Q: What does r2SCAN+rVV10 give for a short-circuited IrAl(001)/Al₀.₆₇Sc₀.₃₃N(0001)/IrAl(001) capacitor with a wurtzite film and Al-terminated electrodes (8 cation monolayers, alloy ordered with zigzag chains of the minor cation, misfit taken up by straining the CsCl-type IrAl, atomically abrupt interfaces, no domain walls) (remark: not checked against measurements)?
A: The avg. out-of-plane polar cation–anion offset (bulk) is 0.50 angstrom.

Q: What does DFT-r2SCAN give for O (interstitial) at the CoSi₂(111)∥Ru(0001) coincidence interface (CoSi₂ termination: Si) (one impurity atom per 0.86 nm² at the lowest-energy interstitial site, commensurate at 7:13 surface unit cells, relative rotation 5.2°, Ru slab under 2% and 2% strain) (remark: not checked against measurements; an idealized interface, with no sites tried inside the Ru)?
A: The solute segregation energy from a bulk interstitial position in CoSi₂ (negative for binding) is -0.72 eV.

Task: estimate the DFT-r2SCAN result for a Zn atom (neighbours O at 1.91 and 1.94 Å; H at 1.67 and 1.70 Å; nearest metal Zn at 2.79 Å; 1.67 Å from the defect) at an O vacancy holding two H (charge +1; as two H on metals; the missing O was bonded to 4 Zn; nearest metals Zn at 1.7 Å, Zn at 2.0 Å, Zn at 2.5 Å, Zn at 3.2 Å and Zn at 3.5 Å) in amorphous In-Zn oxide (In:Zn = 1:3) (remark: a learned potential made the glass; the structure isn't a minimum in HSE06; this form is never the stable one in HSE06).
Answer: s-projected atomic spin population (PAW sphere) -0.001 electrons, l = 1 projected spin population in the atom's PAW augmentation sphere 0.027 electrons and spin-up minus spin-down d occupation in the atom's PAW sphere 0.030 electrons

Task: estimate the transition-state theory with Eckart tunneling on ωB97M-V//ωB97X-D3(BJ) result for the vapor-phase exchange reaction of Co(CH₂CHCH₂)(CO)₃ with SiH₃N(CH₃)₂ yielding Co(N(CH₃)₂)(CO)₃ and SiH₃CH₂CHCH₂ (remark: not checked against measurements; needs a change of spin, so may be far slower).
Answer: log_10(reactive collisions/total collisions) at 100 °C for the triplet path in the high-P limit -28.1, log_10(reactive collisions/total collisions) at 200 °C for the triplet path in the high-P limit -23.2, log_10(reactive collisions/total collisions) at 300 °C for the triplet path in the high-P limit -20.0 and log_10(reactive collisions/total collisions) at 400 °C for the triplet path in the high-P limit -17.8

Q: What does RPBE ΔSCF on r2SCAN+rVV10 geometries give for a surface Ru atom (bonded to 9 Ru, and to C of the adsorbate; 1.2 Å below the adsorbate-free surface's top heavy atom) beside intact adsorbed Pt(MeCp)Me3 on Ru(0001)-(2×2) with 0.25 ML of O in hcp sites (surface coverage 0.99 nm⁻²) (remark: its lab check passed, but had no case like this; partly dissociated, with a bond stretched by over 18%)?
A: The Ru 3d5/2 core-level binding energy relative to EF (calibrated against one experimental peak) is 279.61 eV and the Ru 3d5/2 binding energy shift relative to the substrate peak is -0.38 eV.

Task: estimate the unimolecular rate theory on CCSD(T)//PBE0-D3(BJ) result for gaseous SiBr3N(CH3)2 (10 Pa in a N₂ background of 100 Pa) (remark: the same calculation in ωB97M-V missed its lab check on main-group rates).
Answer: log₁₀ k_uni,tot (s⁻¹), upper bound for one-step decomposition at T = 100 °C -30.8, log₁₀ k_uni,tot (s⁻¹), upper bound for one-step decomposition at T = 200 °C -20.6, log₁₀ k_uni,tot (s⁻¹), upper bound for one-step decomposition at T = 300 °C -13.6, log₁₀ k_uni,tot (s⁻¹), upper bound for one-step decomposition at T = 400 °C -8.7 and temperature at which the upper bound on the total single-step unimolecular decomposition rate constant reaches 0.01 s⁻¹ 610 °C

Q: What does DFT-r2SCAN give for an O atom (bonded to 2 In and 1 Ga; to 2 In, 1 Ga and 1 Zn without the defect; 2.77 Å from the defect) at interstitial H (charge +1; as a hydroxyl; nearest metals Ga at 2.5 Å, In at 2.6 Å, In at 2.7 Å, In at 2.9 Å and Ga at 2.9 Å) in InGaZnO₄ (amorphous) (remark: such values missed their lab check; a learned potential made the glass; includes a lasting rearrangement of the glass)?
A: The electric quadrupole coupling constant C_Q of the O-17 nucleus is 4.42 MHz and the electric-field-gradient (EFG) asymmetry η is 0.22.

Task: estimate the ωB97M-V/SMD//B3LYP-D4 result for the aqueous cleavage of the Ge-O bond of Ge(OH)3-OH by HF with H3O⁺ (3 further explicit waters, etchant at 1 mol/L, its parts already together, associative path) (remark: this method missed its lab check; in ωB97M-V/SMD it lies below a neighboring minimum, so is no barrier from that side).
Answer: Gibbs free energy change from the isolated reactants to the second transition state (hydrogen transfer) at 25 °C 12.9 kJ mol⁻¹

Q: What does r2SCAN+rVV10 give for pseudomorphic aluminum on a bare MgO (100) surface (remark: this method missed its lab check on wetting)?
A: The ΔE per atom for adding monolayer 1 from unstrained bulk metal (< 0 for wetting) is 0.94 eV, the ΔEf (ML 2) per atom vs. unstrained bulk metal is 0.14 eV, the ΔEf (ML 3) per atom vs. unstrained bulk metal is 0.07 eV, the Δγ = (EML/sub − E_sub − N E_bulk)/A is 1.72 J m-2 and the −E_ads per atom for the first monolayer, relative to free atoms (positive = bound) is 2.80 eV.

Q: What does PBEsol on HSE06 geometries give for a Ni substitutional in silicon (charge +1, spin 1/2, about C3v symmetry, nucleus: Ni with 4 Si at 2.28 to 2.29 Å, part of the defect and with the most spin) (remark: transition-metal guests' couplings missed their lab check; sensitive to the k-mesh; rough, as it's sensitive to the k-mesh; the orbital term is left out, and may be large)?
A: The b(⁶¹Ni) (A∥ = a_iso + 2b) is -22.4 MHz.

Task: estimate the r2SCAN + T-matrix and Boltzmann transport result for Y substituting for Ge in rutile germania (space group P4₂/mnm) (direction-averaged, q = -1, n_def = 1e20 cm⁻³, carrier-phonon scattering not included) (remark: this method missed its lab check on dopants that give free carriers; rough, as an atom is too loosely held to be harmonic).
Answer: phonon thermal conductivity at 300 K with the defect's mass mismatch but unchanged force constants 52.9 W/mK

Task: estimate the r2SCAN-D4//ωB97X-D3(BJ) result for the gas-phase dissociative electron attachment e⁻ + AgCl(CNMe) → Ag(CNMe)⁻ (as loosely held pieces) + Cl (CNMe: methyl isocyanide) (remark: not checked against measurements).
Answer: thermochemical reaction threshold ΔE(0 K) 3.37 eV

Q: What does rev-vdW-DF2 give for the reaction cyclo[C(CH2CH3)CHCH(O)CHCHCH]* → PhEt* + O* on Mo(111) (PhEt: ethylbenzene) (remark: this method missed its lab check)?
A: The forward activation barrier from the adsorbed reactant is 0.22 eV.

Task: estimate the DFT-HSE06 result for carbon substituting for selenium in a free-standing black-phosphorus-like puckered SnSe monolayer (remark: such sites, shapes and spins missed their lab check).
Answer: N_↑ − N_↓ (q = 0) 0.0 μB, nearest-neighbor C–Se distance in charge state 0 1.97 angstrom, C Bader charge, charge state 0 -1.31 e, N_↑ − N_↓ (q = -1) 1 μB, nearest-neighbor C–Sn distance in charge state -1 2.18 angstrom and C Bader charge, charge state -1 -1.50 e

Task: estimate the r2SCAN + SOC + Boltzmann transport with a constant mean free path result for PdBi (space group P6₃/mmc) (r2SCAN-optimized geometry) (remark: the same calculation in r2SCAN missed its lab check).
Answer: ordinary Hall coefficient R0 at 295 K in a weak field parallel to a (negative for electron-like carriers) -1.72 ×10⁻¹⁰ m³/C, RH (ordinary, B → 0, B ∥ c, T = 295 K, negative if electron-like) -3.10 ×10⁻¹⁰ m³/C and orientationally averaged weak-field ordinary Hall coefficient at 295 K -2.18 ×10⁻¹⁰ m³/C

Task: estimate the DFT-r2SCAN result for amorphous In-W-O (In:W = 14:1) (remark: a learned potential made the glass; not checked against measurements).
Answer: average QTAIM (Bader) atomic charge of In 1.94 e, average QTAIM (Bader) atomic charge of W 3.09 e and average QTAIM (Bader) atomic charge of O -1.26 e